{"compound": "CaY2Se4", "space_group": "I-42d, No. 122", "method": "DD-r²SCANH with spin-orbit coupling", "calculated electronic band gap [eV]": 2.7}
{"compound": "CuAu-ordered copper indium sulfide", "method": "DFT-r2SCAN", "ion-clamped dielectric constant": 9.06, "frequency of the lowest-lying optic mode at the zone centre [cm⁻¹]": 67, "highest Γ-point phonon frequency including LO–TO splitting [cm⁻¹]": 329, "Pekar factor 1/ε∞ − 1/ε_0": 0.0280, "lab value": "CuInS2 (I-42d): electronic permittivity 6.3 (298 K, from refractive index squared)"}
{"compound": "KNa2Cu3As2", "space_group": "R-3m, No. 166", "method": "DFT-r2SCAN", "calculated electronic band gap [eV]": 0.7}
{"compound": "antimony selenobromide", "space_group": "Pnma, No. 62", "method": "r²SCAN, of the electrons alone", "optical refractive index": 2.859, "linear birefringence": 0.710}
{"compound": "Sc2AlSi3", "space_group": "Amm2, No. 38", "system": "wavelength: 633, thickness: 10", "method": "PBEsol, from the optical spectrum", "Drude plasma frequency [eV]": 4.75}
{"compound": "ZrNbS6", "space_group": "Pm, No. 6", "system": "wavelength: 633, thickness: 10", "method": "DFT-r2SCAN", "smallest principal value of ħω_p [eV]": 0.31, "energy width ΔE of the transparent range above the lowest plasmon resonance [eV]": 0.45, "633 nm reflectivity [%]": 25, "Q_LSP (−ε′/ε″) at 633 nm": 0.00, "L*": 57, "CIE a*": 1}
{"compound": "Cs2TlGaF6", "space_group": "Fm-3m", "method": "DFT-r2SCAN", "crystallographic density Dx [g/cm³]": 5.65, "energy above the lowest-energy combination of other phases [meV per atom]": -20, "E_coh per atom [eV atom⁻¹]": 4.00}
{"compound": "MgTi4InC2", "space_group": "P-6m2, No. 187", "method": "DFT-r2SCAN", "atomic volume [Å3/atom]": 15}